With r2SCAN+rVV10, we obtain for GaN(0001) after 3.8 HCl per nm² adsorb on a surface having three Ga–OH and one Ga–H2O per four top-layer Ga atoms (1.05 nm² surface cell) (remark: a rebuilt layer, which a real surface needn't reach; from a provisional projection; the polar slab has an unscreened field; the starting surface has a lower form) a mean ICOHP per H–N bond, added H with 1 N neighbours of -8.92 eV and an avg. H-N bond order from ICOBI, added H on 1 N of 0.84.